Q: What does r2SCAN+rVV10 with HSE06 band edges give for I213 Hg3S2Cl2(100) on Pm-3m SrTiO3(100)?
A: The VBO (Hg₃S₂Cl₂ − SrTiO₃) is -0.281 eV and the CBO (Hg₃S₂Cl₂ − SrTiO₃) is -0.540 eV.

Task: estimate the a dielectric-dependent hybrid + spin-orbit coupling result for the junction between β-(InₓGa₁₋ₓ)₂O₃ (x = 0.125) and β-Ga₂O₃, strained to β-Al₀.₅In₀.₅GaO₃ (010) (remark: this method failed a lab check: barrier for holes).
Answer: VBO (β-In₀.₂₅Ga₁.₇₅O₃ − β-Ga₂O₃) -0.0805 eV

Task: estimate the r2SCAN with HSE06 band edges result for the interface between PdSi and GaSb(001) (remark: this method failed a lab check: a barrier's change between two contacts on one III–V crystal; this method failed a lab check: a barrier's change between two nitrides or other such compounds on Si or Ge).
Answer: n-type Schottky barrier 0.518 eV and p-type Schottky barrier 0.0193 eV

Q: What does r2SCAN+rVV10 give for hexagonal Zr₅Ge₃(10-10) covered by L12 ScRh₃(110)?
A: The ideal work of separation (W_sep) is 5.05 J/m^2, the shortest interatomic distance across the interface is 2.44 angstrom and the contact potential difference V_CPD is 0.863 eV.